Calculated properties

With TM, we obtain for CsKSn2O3 (C2) (remark: doubtful: it includes the strain energy of another functional's geometry) a formation energy of -1.53 eV per atom.
Calculations on SrSn2 (Pnma) with AM05 (remark: doubtful: it includes the strain energy of another functional's geometry) yield a formation energy of -0.50 eV per atom.